Computed values

A 2D sheet of ordered WS₀.₅Se₁.₅ (in-plane uniaxial ε = +1.6%, ⊥ shortest lattice translation, other dimensions kept constant) was studied in GFN1-xTB (tight binding), where its computed electronic band gap equals 1.95 eV.

A sheet of WS2 (+2% biaxial strain in its plane) was studied in HSE06 hybrid DFT, where its computed electronic band gap equals 2.03 eV.